Calculated properties

crystal; space group; method; remark; formation energy from the elements [eV/atom]; experiment
NbMo2CN2; P-6m2, No. 187; PET-OMAD-S (machine-learned potential); -; -0.74; -
silver aluminium telluride; P3m1, No. 156; DFT (LDA); doubtful: it includes the strain energy of another functional's geometry; -0.18; -
ThCo2; P6/mmm, No. 191; rVV10; -; -0.26; -
ZrNbO4; P21212, No. 18; DFT-r2SCAN; -; -3.21; -
Pb3ZrF10; Pmmm, No. 47; DFT-PBE; -; -2.78; -
TiO2; P3221; DFT-PBE; doubtful: it includes the strain energy of another functional's geometry; -3.00; TiO2 (phase not stated): formation enthalpy -944.7 kJ/mol, or -3.264 eV/atom (298 K)
InGa2SbAs2; P3m1; DFT (LDA); -; -0.20; -
In6AlAs7; I-4m2; PBE+D3; doubtful: it includes the strain energy of another functional's geometry; -0.26; -
AlB6N7; Fmm2, No. 42; PBE+D3(BJ); -; -1.15; -
LaMnPb2; I4/mmm, No. 139; PET-OMat-S (machine-learned potential); not the ground state; -0.20; -
MnFeIrNi5; Pmm2, No. 25; BLYP; doubtful: it includes the strain energy of another functional's geometry; -0.03; -
Ca2CoGaO5; Ima2; PBE+U; -; -2.51; -